interstitial oxygen near the interface between amorphous HfO2 and the underlying amorphous Al2O3 (1.8 Å from interface 1 in a-HfO2, coordinated by 2 Al and 1 O in the +2 charge state and by 4 Al in the -2 charge state) was studied in TASK (remark: one site in one model; a metastable level in HSE06; not converged with the cell's size; its depth differs with its charge; the same calculation in HSE06 missed its lab check), where its (-1/-2) charge transition level above the VBM of amorphous HfO2 equals 1.14 eV.